DFT results

Within PBEsol, P substituting for C in Ag2Mg2CO (R3m) (under -0.8% of biaxial strain in the (0001) plane (on the ordered crystal's own axes), 1 in 4) is found to have a lattice constant a of 3.186 Å, a lattice constant c of 30.81 Å, a mean distance from the doped site to its 6 nearest neighbours of 2.473 Å and a change in volume per atom of 2.372 %. A neutral Se vacancy in Zn2SeS (P-4m2) (under +2% of biaxial strain in the (001) plane, 32-atom cell) was studied in PBEsol, where its calculated widest gap near the Fermi level equals 1.796 eV and its calculated gap between filled and empty levels equals 1.796 eV. Within PBE+D4, the (11-20) face of ordered Ga0.25Al0.75N (#156) (4.7 Å thick film) is found to have an electron affinity of 3.58 eV. Within r2SCAN, Be3P2 (Ia-3) is found to have a calculated widest gap near the Fermi level of 1.221 eV and a calculated gap between filled and empty levels of 1.221 eV. rock-salt zinc(II) oxide (#225) was studied in vdW-DF-cx, where its highest zone-centre vibration of the computed cell equals 458.2 cm⁻¹. Neutral V_{Zr} in Hf2ZrTiN4 (#12) (calculated in a cell of 32 atoms) was studied in r2SCAN, where its mean outward shift of the defect site's first shell of neighbours equals 0.062 Å and its largest shift of a host atom equals 0.155 Å. Within PBE, the (11-20) surface of RbKH2 (R-3m) (6.2 Å film) is found to have an electron affinity of 1.14 eV. The (110) surface of B2 RuAl (Pm-3m) (12.5 Å film) was studied in LDA, where its work function equals 4.99 eV. Al_{Si} in CoNi3Si8 (#221) (12.5% Al substitution) was studied in LDA (remark: doubtful), where its density of states within about 0.4 eV of the Fermi level equals 0.220 states/eV per atom. Within PBE+D3(BJ), CaBiS2F (#129) is found to have a volume of 21.1 Å³/atom. The (100) surface of rutile TiO2 (P42/mnm) (4.6 Å film) was studied in LDA, where its electron affinity equals 4.84 eV. Experimentally, TiO2 (rutile, P42/mnm) has an electron affinity of 3.9 eV (approximate). Within MACE-MPA-0 (machine-learned potential), neutral V_{Ge} (site 2 of 2) in GeBiSbTe4 (#12) (supercell size: 42 atoms, reference: pure elements) (remark: doubtful: it includes the strain energy of another functional's geometry) is found to have a defect formation energy of 0.51 eV.